Computed values

When the breaking of the Si-N bond by OH⁻(aq) in SiN_x modeled as the cluster Si(NHSiH3)(OH)2-NHSiH3 (explicit solvation by 3 further H2O, 1 mol dm⁻³ etchant, associative mechanism as an alternative to the lowest route found) is calculated with PBE0-D3(BJ)/SMD//B3LYP-D4 (remark: this method missed its lab check; ωB97M-V's Si-N barriers are far below those from measured etch rates), the Gibbs energy of activation at 25 °C taken as the largest increase from the reactants or any preceding minimum is 70.2 kJ mol⁻¹. When the S_{Si}-C_{i} associate in diamond cubic Si (space group Fd-3m) (μ_tot(q = +1) = 1 μB, μ_tot(q = 0) = 0 μB) is calculated with DD-r²SCAN (remark: the same atoms are lower as another defect; such values missed their lab check), the lattice relaxation energy in charge state +1, starting from the relaxed structure of charge state 0 is 0.10 eV, the Huang–Rhys factor on the q = +1 potential energy surface, starting from the q = 0 structure is 3.3, the effective phonon energy ħΩ in charge state +1, along the +1/0 configuration coordinate is 31 meV, the lattice relaxation energy in charge state 0, starting from the relaxed structure of charge state +1 is 0.11 eV, the Huang–Rhys factor on the q = 0 potential energy surface, starting from the q = +1 structure is 3.4 and the effective phonon energy ħΩ in charge state 0, along the +1/0 configuration coordinate is 33 meV. We ran r²SCAN+rVV10//rev-vdW-DF2 on the sublimation Ti2(C10H15N)2(NMe2)4(s) → Ti2(C10H15N)2(NMe2)4(g) (C10H15N has SMILES [N-2]C12CC3CC(CC(C3)C1)C2) (molecular solid, P21/c, 2 f.u. per primitive cell) (remark: the same calculation in rev-vdW-DF2 missed its lab check on differences between like compounds) and found that its E_sub (no ZPE or thermal corrections) is 182.4 kJ mol⁻¹ and its heat of sublimation at 298 K (approximated as static energy − 2RT) is 177.4 kJ mol⁻¹. We ran r²SCAN+rVV10 on pseudomorphic W on bare WC(0001), ending in W (1 atomic layer) and found that its Φ is 4.82 eV, its minimum interatomic distance between the first monolayer and substrate W is 2.56 Å, its first-layer Bader charge per atom is -0.08 e, its absolute Hirshfeld spin moment per atom of the top layer is 0.00 μB and its d-band center (ε_d) of the topmost layer relative to E_F is 0.14 eV. We ran r²SCAN+rVV10 on La-doped rocksalt Al0.83Sc0.17N with 4.17% of the cation sites substituted (zero pressure, one Al38Sc8La2N48 SQS) and found that its mean atomic charge of Al from Bader analysis is 2.52 e, its mean atomic charge of Sc from Bader analysis is 1.89 e, its mean atomic charge of La from Bader analysis is 1.75 e and its mean atomic charge of N from Bader analysis is -2.38 e. We ran transition-state theory on rev-vdW-DF2//r²SCAN+rVV10 on the reaction OH* + Hacac → acac* + H2O (Hacac = acetylacetone (enol)) on a-SiO2 with an OH site density of 4.1 sites/nm² (1.45 nm² periodic slab, gas held at 10 Pa) (remark: this method missed its lab check on sticking probabilities; a higher saddle may lie on the way; one patch of a glass that a learned potential made; the slab has a lower form) and found that its Arrhenius activation energy referenced to the adsorbed state at 250 °C is 1.35 eV, its log10(k/s⁻¹) from the adsorbed state at 250 °C is -1.2, its log10 of the rate constant of the reverse reaction in s⁻¹ at 250 °C is 10.5 and its decadic logarithm of the reaction probability per incident molecule at 250 °C is -9.9. We ran B2GP-PLYP-D3(BJ)//ωB97X-D3(BJ) on the gas-phase ion-pair formation e⁻ + [GaH3]2 → GaH3⁺ (as loosely held pieces) + GaH3⁻ + e⁻ (remark: not checked against measurements) and found that its minimum energy thermochemically required for the reaction at 0 K is 10.98 eV. When the reaction CH3CH2CH2CH3* → CH3CH2CH2CH2* + H* on Mo/Si-terminated tetragonal MoSi2(110) is calculated with harmonic transition-state theory on RPBE//rev-vdW-DF2 (remark: the reactant is unbound in this method, so this means little), the log10 k_fwd (s⁻¹) at 200 °C is 1.9, the log10 k_fwd (s⁻¹) at 300 °C is 3.7 and the log10 k_fwd (s⁻¹) at 400 °C is 5.0. We ran PBEsol on r²SCAN+rVV10 geometries on anatase TiO2 (101) (bulk I41/amd, free-standing slab, 4 cation layers) (2×1 slab model with a 39 Å² cross section, 2 NH3 added to each of its two faces) (remark: not checked against measurements; these methods wrongly put other TiO2 phases below rutile) and found that its relative energy (bulk P42/mnm rutile plus free NH3 at 0 K taken as zero) is -102.4 meV per cation and its total energy of the uncleaved crystal relative to that of bulk rutile (space group P42/mnm) is -63.4 meV per cation. When silicon on the arsenic sublattice at the As core of a vacancy-type Frank partial in cubic GaAs (space group F-43m) (b = 1/3⟨111⟩, line direction ⟨110⟩, stacking fault on (111), lowest-energy core structure found, one defect per 16.0 Å of dislocation line) is calculated with HSE06 on r²SCAN geometries (remark: not checked against measurements), the most stable charge state at the dislocation core with the Fermi level at mid-gap is -1 e and the equilibrium charge state q in the bulk for E_F = E_VBM + E_g/2 is -1 e. We ran binary-encounter-Bethe (BEB) theory on Hartree-Fock orbitals with an ωB97M-V threshold on gaseous SiH3(NSi2H6) (name: trisilylamine (TSA)) (remark: not checked against measurements) and found that its Maxwellian electron-impact ionization rate coefficient at T_e = 2 eV is 2.6e-16 m³/s, its Maxwellian electron-impact ionization rate coefficient at T_e = 3 eV is 2.4e-15 m³/s, its Maxwellian electron-impact ionization rate coefficient at T_e = 5 eV is 1.8e-14 m³/s and its Maxwellian electron-impact ionization rate coefficient at T_e = 10 eV is 9.7e-14 m³/s. When [FeF(H2O)5]⁺(aq) + F⁻(aq) ⇌ [FeF2(H2O)4](aq) + H2O is calculated with PBE0-D3(BJ)/SMD//B3LYP-D4 with no outer waters (remark: the same calculation in ωB97M-V/SMD missed its lab check; the method's mean absolute error on like measurements is 8.8 log units), the common logarithm of the equilibrium binding constant at 25 °C is 12.6.